Calculated properties

r²SCAN predicts that orthorhombic HfRh8Sb2 (Immm, No. 71) has a principal component of the electric field gradient at the hafnium site of -7.20 ×10²¹ V/m², a quadrupole asymmetry parameter for hafnium of 0.20, a modulus of the hafnium nuclear quadrupole coupling e²Qq/h of 587 MHz, a highest Hf NQR frequency of 125 MHz, a principal component of the electric field gradient at the antimony site of 4.30 ×10²¹ V/m² and a quadrupole asymmetry parameter for antimony of 0.09.

r²SCAN predicts that SrHg2O2Cl2 (P21/c) has a B/G of 2.40, a longitudinal sound velocity vL of 3.23 km s⁻¹, a sound velocity vT (shear mode) of 1.67 km s⁻¹, a Debye sound velocity vD of 1.87 km s⁻¹, a Debye temperature TD of 203 K and a minimum lattice thermal conductivity of 0.49 W/(m K).

r²SCAN predicts that tetragonal Pd2Zn5 (P4/mbm, No. 127) has a Pd 4d orbital occupancy per atom of 9.6, a mean energy of the filled palladium 4d states measured from the Fermi level of -3.57 eV, a Zn 3d orbital occupancy per atom of 10 and a mean energy of the filled zinc 3d states measured from the Fermi level of -7.63 eV.

r²SCAN+rVV10 predicts that GaIrCl6 (C2) has an electron effective mass at 4° from [101] of 1.6 m0, an electron mass parallel to the b-axis of 4.7 m0 and an electron effective mass at 4° from [10−1] of 24 m0.